Calculations on the reaction WF5* + H2 → WHF4* + HF on disordered RuO2 layer on Ru(0001), with 3.8 OH per nm² (a model of ruthenium's native oxide), carrying the product of WF6 → WF5* + F* (with further changes of bonds) (supercell area 1.57 nm², p$_{gas}$ = 10 Pa) with transition-state theory on optB88-vdW//r2SCAN+rVV10 (remark: not checked against measurements; its electronic state is in doubt; one patch of a glass that a learned potential made; the precursor's own reaction is doubtful) yield a log10 of the net rate per site in s⁻¹, ignoring competing reactions (150 °C) of -15.5, a log10 of the net rate per site in s⁻¹, ignoring competing reactions (250 °C) of -12.0, a log10 of the net rate per site in s⁻¹, ignoring competing reactions (350 °C) of -9.7 and a log10 of the net rate per site in s⁻¹, ignoring competing reactions (450 °C) of -8.0.
Calculations on bis(ethylcyclopentadienyl)ruthenium adsorbed on a full inhibitor layer of butanethiol (bound by BuSH → C4H9S* + ½ H2; 7.0 per nm²), less one molecule per cell, on bare Rh(111) slab (supercell area of 0.99 nm²) with transition-state theory on rev-vdW-DF2//r2SCAN+rVV10 (remark: not checked against measurements; its electronic state is in doubt; r2SCAN+rVV10's magnetism here may be an artefact; the reference layer relaxed to a lower form; with estimated vibrations) yield a log10 of the rate constant of molecular desorption in s⁻¹ (150 °C) of 12.1.